DFT results

Within GGA-PBEsol, BeSiCO (No. 6) is found to have an energy relative to the I212121 order of 122.1 meV/atom. SnSi₃Ge₄ (No. 121) was studied in r²SCAN, where its energy relative to the I212121 order equals 0.690 meV/atom. Within PET-MAD-S 1.6 (machine-learned potential), GeSSe (No. 9) is found to have an energy relative to the I212121 order of -0.512 meV/atom. SnSSe (No. 5) (C2 configuration) was studied in MS2 (remark: doubtful: it includes the strain energy of another functional's geometry), where its energy relative to the I212121 order equals 0.812 meV/atom.